Q: What does r²SCAN+rVV10 give for a top Zn atom (originally bonded to 4 F and 1 O) carrying 2 CH3CN on fluorinated wurtzite ZnO(10-10) with 11.9 F/nm² (1.34 nm² surface cell) (remark: the surface is metastable, as it has a lower form)?
A: The atomic charge of Zn from Bader analysis is 1.48 e, the Q_Bader(ligands, total) is 0.18 e, the outward movement of the Zn atom is 0.72 angstrom, the shortest Zn–surface bond length is 1.93 angstrom and the number of unbroken bonds between the Zn atom and the surface is 3.